First-principles data

## intermetallic Sr₂AuBi [No. 123], neutral Auᵢ defect, 32-atom cell
rev-vdW-DF2 results
N(E) within ~0.4 eV of EF: 0.338 states/eV per atom